* a Si vacancy near the interface of SiO2 on Si0.75Ge0.25(110) strained to Si, 8.7 Å into the Si0.75Ge0.25 from interface 1, at a site bonded to 3 Ge + 1 Si: TASK (remark: one site in one model; shallow levels aren't counted) thermodynamically stable charge state for E_F at the Si0.75Ge0.25 valence band maximum 0.00 e, equilibrium charge state with E_F at the conduction band edge of Si0.75Ge0.25 -2 e